{"compound": "MoRu4Co", "space_group": "R3", "system": "+0.8% biaxial strain in the (0001) plane", "method": "GGA-PBEsol", "remark": "without LO-TO splitting", "top zone-centre optical mode [1/cm]": 252}
{"compound": "NaLiTe", "space_group": "P-62m", "method": "MACE-MPA-0 (machine-learned potential)", "remark": "without LO-TO splitting", "top zone-centre optical mode [1/cm]": 313}
{"compound": "K2GeBr4", "space_group": "C2/m", "system": "biaxially strained by +0.5% in the (001) plane", "method": "r²SCAN", "remark": "without LO-TO splitting", "top zone-centre optical mode [1/cm]": 147}
{"compound": "LaLuSe3", "space_group": "Pnma", "method": "MACE-MPA-0 (machine-learned potential)", "remark": "without LO-TO splitting", "top zone-centre optical mode [1/cm]": 196}
{"compound": "Ga2Al4P3As3", "space_group": "P3m1", "method": "GFN1-xTB (tight binding)", "remark": "without LO-TO splitting", "top zone-centre optical mode [1/cm]": 425}
{"compound": "ordered Na0.5Li0.5BeP", "space_group": "P-3m1", "method": "GGA-PBEsol", "remark": "without LO-TO splitting", "top zone-centre optical mode [1/cm]": 674}
{"compound": "Sr4Zn", "space_group": "I4/mmm", "method": "GGA-PBEsol", "remark": "without LO-TO splitting", "top zone-centre optical mode [1/cm]": 113}
{"compound": "Mg2TaN3", "space_group": "Cmc21", "method": "GGA-PBEsol", "remark": "without LO-TO splitting", "top zone-centre optical mode [1/cm]": 846}
{"compound": "CSn3", "space_group": "P3m1", "method": "GGA-PBEsol", "remark": "without LO-TO splitting", "top zone-centre optical mode [1/cm]": 588}
{"compound": "Ga4P3As", "space_group": "P3m1", "system": "+1% biaxial strain in the (11-20) plane, other dimensions held", "method": "r²SCAN", "remark": "without LO-TO splitting", "top zone-centre optical mode [1/cm]": 372}
{"compound": "TaPt2SSe5", "space_group": "P3m1", "system": "at 2 GPa", "method": "rVV10", "remark": "without LO-TO splitting", "top zone-centre optical mode [1/cm]": 305}
{"compound": "Pb4CoCuAg2N2", "space_group": "I4/mmm", "method": "r²SCAN", "remark": "without LO-TO splitting", "top zone-centre optical mode [1/cm]": 943}